Formula & Space group & System & Functional & Remark & ΔE_f [eV] \\
\hline
Ti₃SiO₈ & #10 & neutral Va_O defect (site 2 of 4), vs. pure elements, 48 atoms/cell & MACE-MPA-0 (machine-learned potential) & - & 3.80 \\
Cd₂Zn₄S₃Se₃ & #156 & neutral Zn_Se defect (site 1 of 3), vs. pure elements, 48 atoms/cell & r2SCAN+D4 & doubtful: it includes the strain energy of another functional's geometry & 4.68 \\
Zr₃Co₂PdAl₃ & #157 & neutral Al_Co defect, vs. pure elements, 27 atoms/cell & SevenNet-l3i5 (machine-learned potential) & doubtful: it relaxed to a cell whose proportions differ from the given one's by over 8% & 0.15 \\
Sr₂CaPbSe₄ & #10 & neutral Pb_Ca defect, vs. pure elements, 32 atoms/cell & vdW-DF-cx & doubtful: it includes the strain energy of another functional's geometry & 3.07 \\